First-principles data

crystal	symmetry	case	functional	remark	energy of substitution [eV]
B2 VRu	Pm-3m	Zn substituting for V, 1 in 16	WC	doubtful: it includes the strain energy of another functional's geometry	-0.94
Al$_2$Ga$_3$InN$_6$	Pmm2, #25	C substituting for N (site 2 of 4), site fraction 1/12	OFR2	-	3.75
AlCdAsSe	R3m, #160	Sn substituting for Al, site fraction 1/7	LDA	doubtful: it includes the strain energy of another functional's geometry	1.72
Ca$_2$GeSiN$_4$	I$\bar{4}$, #82	Bi substituting for Si, site fraction 1/4	HSE06	doubtful: it includes the strain energy of another functional's geometry	7.16
SnAgLa$_3$S$_7$	P6$_3$, #173	Br substituting for S (site 3 of 3), site fraction 1/28	r²SCAN	doubtful: a missing or small moment may come from starting with too little spin, or none	1.07
palmierite-type Nb$_2$Ba$_3$O$_8$	-	Sb substituting for Nb, site fraction 1/4	TPSS	doubtful: it includes the strain energy of another functional's geometry	4.19
PdBaN	P4$_2$/mmc, #131	C substituting for N, site fraction 1/8	SevenNet-l3i5 (machine-learned potential)	-	1.49
SnCuPdPt	I$\bar{4}$m2, #119	Ga substituting for Pt, site fraction 1/8	HSE06	-	1.50
Ga$_6$RuSr$_2$	P$\bar{3}$, #147	Hg substituting for Ga, site fraction 1/18	GAM	doubtful: it includes the strain energy of another functional's geometry	1.03
Ca5Pd2Ge	Fmmm	Cu substituting for Pd, 1 in 8	PBEsol	-	1.27
GaAu$_2$Ba$_5$	Fmmm, #69	Ag substituting for Au, site fraction 1/8	vdW-DF-C09	doubtful: it includes the strain energy of another functional's geometry	0.94
Mg$_2$SiO$_4$	Cmc2$_1$, #36	Pd substituting for Mg (4-fold site), site fraction 1/12	LDA	doubtful: it includes the strain energy of another functional's geometry	5.97
Hf$_2$Si	I4/mcm, #140	Fe substituting for Hf, site fraction 1/16	SevenNet-0 (machine-learned potential)	-	1.98
chalcopyrite MgSiAs$_2$	-	Au substituting for Si, site fraction 1/8	LDA	doubtful: it includes the strain energy of another functional's geometry	2.23
Ti2Ir2Au	P4/mbm	Co substituting for Ir, 1 in 12	PBEsol	-	0.67
antiperovskite AuRb$_3$O	-	Se substituting for O, site fraction 1/7	OFR2	doubtful: it includes the strain energy of another functional's geometry	0.31
Cd5HgSeTe5	P3m1	Zn substituting for Hg, 1 in 4	r2SCAN+D4	doubtful: it includes the strain energy of another functional's geometry	-0.72
PtCoF$_6$	R$\bar{3}$, #148	Cr substituting for Co, site fraction 1/4	PBEsol	-	-2.31
GaPt$_6$Cr	P4/mmm, #123	Mn substituting for Ga, site fraction 1/4	MACE-MPA-0 (machine-learned potential)	-	0.32
RhSrPF	P4/nmm, #129	Ir substituting for Rh, site fraction 1/8	LDA	doubtful: it includes the strain energy of another functional's geometry	0.33
In4Al2N3P3	Cm	Se substituting for P (next to 2 Al and 2 In), 1 in 9	PBEsol	-	-0.70
Al$_2$Ti	C2/m, #12	Pb substituting for Ti, site fraction 1/18	vdW-DF-C09	doubtful: it includes the strain energy of another functional's geometry	3.43
Sc$_2$S$_3$	-	Se substituting for S (3-fold site) in a sheet, site fraction 1/21	LDA	doubtful: it includes the strain energy of another functional's geometry	0.58
ZnNa$_2$Ge$_2$Se$_6$	Fmmm, #69	As substituting for Se (2-fold site), site fraction 1/24	HSE06	-	1.62
Heusler GaMnCo$_2$	-	Nb substituting for Ga, site fraction 1/8	r²SCAN	-	0.05
AmSb	R-3m	Pb substituting for Sb, 1 in 14	LDA	-	1.40
In4AlAs5	I-4	Ga substituting for In, 1 in 16	r²SCAN	-	-0.03
ordered Hg$_{0.6}$Zn$_{0.4}$Se	Cm, #8	Cd substituting for Hg (site 2 of 3), site fraction 1/9	MS-B86bl	doubtful: it includes the strain energy of another functional's geometry	-0.75
Sc$_4$Ge$_2$N	I4/mmm, #139	C substituting for N, site fraction 1/5	r²SCAN	-	2.18
Ga6AlP3As4	Cm	Cd substituting for Ga (site 3 of 6), 1 in 18	LDA	doubtful: it includes the strain energy of another functional's geometry	1.21
InCuSi$_2$O$_6$	R3, #146	B substituting for Si (site 1 of 2), site fraction 1/8	revTPSS	doubtful: it includes the strain energy of another functional's geometry	3.20
Sr$_2$Ba$_2$Sb$_2$O	I4/mmm, #139	Si substituting for Sb, site fraction 1/10	r²SCAN	doubtful	2.99